DFT results

When the reaction Ru(EtCp)(dmpd)(g) + 28 O3(g) → Ru(s) + 14 CO2(g) + 10 H2(g) + 28 O2(g) (dmpd: 2,4-dimethylpentadienyl) is calculated with optB88-vdW//rev-vdW-DF2 (remark: this method missed its lab check, putting depositions too far uphill), the electronic reaction energy is -92.85 eV, the reaction free energy with each gas at 1 bar (200 °C) is -109.03 eV, the reaction free energy with each gas at 1 bar (300 °C) is -112.14 eV and the reaction free energy with each gas at 1 bar (400 °C) is -115.21 eV.